Computed values

Within PBEsol on r²SCAN geometries, an Ag atom occupying an W site in amorphous W₃₆Si₁₄N₅₀ (mean across local environments, one per site) (remark: not checked against measurements; a learned potential made the glass; some hops end in hardly any well; some hops differ from the host atom's; only 1 site gave a value; sites were chosen for an easy hop of the host's atom) is found to have an activation energy offset from tungsten self-diffusion by vacancy hopping (migration energy difference minus vacancy binding energy) of -1.26 eV.